GeLa$_{4}$Zn$_{3}$ (P4/mmm, no. 123)
functional: r²SCAN
net magnetization: 0.00 μ_B/atom